First-principles data

WS2, Br substituting for S (Br_S) in a sheet, substitution level 1/24 by PET-OMat-S (machine-learned potential) => ΔE_sub 1.21 eV
zinc blende CdSe, In substituting for Cd (In_Cd), substitution level 1/16 by RPBE (remark: doubtful: it includes the strain energy of another functional's geometry) => ΔE_sub 0.61 eV
Ni3Cu3Sn2 [Pmm2], Pt substituting for Cu (site 2 of 2), 1 in 12 by DFT (PBEsol) => ΔE_sub -0.58 eV
SrLi2GeS4 [I-42m, tetragonal], Ga substituting for Ge (Ga_Ge), +0.8% biaxial strain in the (001) plane, 1/4 doping by DFT (LDA) => ΔE_sub 0.74 eV
hexagonal Laves phase Al2Zr, Si substituting for Al (Si_Al) (site 1 of 2), substitution level 1/24 by DFT (r2SCAN) => ΔE_sub 0.28 eV
kesterite-type ZnCu2SiSe4, Bi substituting for Si (Bi_Si), substitution level 1/4 by DFT (PBEsol) => ΔE_sub 1.42 eV
SnSi7 [Amm2, orthorhombic], Bi substituting for Sn (Bi_Sn), substitution level 1/4 by DFT (PBEsol) => ΔE_sub 0.91 eV
Al2O3 [R-3], P substituting for O, 1 in 24 by DFT (PBE) => ΔE_sub 8.67 eV
Al6NbTa [Cmmm, orthorhombic], W substituting for Nb (W_Nb), -0.75% biaxial strain in the (010) plane ({001} in the parent tetragonal cell), 1/4 doping by DFT (r2SCAN) => ΔE_sub 1.22 eV
AlLi [I4_1/amd, tetragonal], Au substituting for Li (Au_Li), -0.75% biaxial strain in the (001) plane, 1/16 doping by DFT (LDA) (remark: doubtful: it includes the strain energy of another functional's geometry) => ΔE_sub -0.48 eV
Ca3AsCl3 [Pm-3m, cubic], Se substituting for Cl (Se_Cl), substitution level 1/12 by DFT (PBEsol) => ΔE_sub 2.36 eV
SnTiS4 [P2/m, monoclinic], Nb substituting for Ti (Nb_Ti), substitution level 1/4 by PBE+D3(BJ) => ΔE_sub 0.70 eV
Hg4STe3 [I-42m], I substituting for S, 1 in 4 by DFT (LDA) (remark: doubtful) => ΔE_sub 0.03 eV
Si7Ge5N16 [P1, triclinic], Sb substituting for Ge (Sb_Ge) (site 1 of 5), substitution level 1/5 by PBE+D3 (remark: doubtful: it includes the strain energy of another functional's geometry) => ΔE_sub 3.88 eV
Nb2TaN3 [R32, rhombohedral], B substituting for N (B_N), -1% biaxial strain in the (0001) plane, 1/12 doping by PET-OMat-S (machine-learned potential) => ΔE_sub 2.73 eV
Al3Mo3Ti [R3, rhombohedral], Zr substituting for Ti (Zr_Ti), substitution level 1/5 by DFT (PBE) (remark: doubtful: it includes the strain energy of another functional's geometry) => ΔE_sub 0.52 eV
Ge3Si [P-6m2, hexagonal], In substituting for Si (In_Si), substitution level 1/8 by PET-OMAD-S (machine-learned potential) => ΔE_sub 0.72 eV
Na3AuS2 [R-3c], Zn substituting for Au, 1 in 4 by DFT (PBEsol) => ΔE_sub 1.51 eV
shandite-type Ni3Sn2S2 [R-3m], Se substituting for S, 1 in 8 by DFT (PBEsol) => ΔE_sub 0.43 eV
Nb3TaN4 [P-6m2, hexagonal], Hf substituting for Nb (Hf_Nb) (site 2 of 2), substitution level 1/12 by MACE-MPA-0 (machine-learned potential) => ΔE_sub -0.61 eV
TiN [I4/mmm], F substituting for N, under +0.75% of biaxial strain in the (001) plane, 1 in 16 by DFT (r2SCAN) => ΔE_sub -0.46 eV
β-InSe, Ge substituting for In (Ge_In), substitution level 1/16 by SevenNet-0+D3(BJ) (machine-learned potential) => ΔE_sub 0.50 eV
CuTiSb [P6_3/mmc, hexagonal], Hf substituting for Ti (Hf_Ti), substitution level 1/12 by PET-MAD-S 1.6 (machine-learned potential) => ΔE_sub 0.02 eV
Ta5Si3 [Fmmm, orthorhombic], Ge substituting for Si (Ge_Si) (9-fold site), substitution level 1/12 by PET-MAD-S 1.6 (machine-learned potential) => ΔE_sub 0.77 eV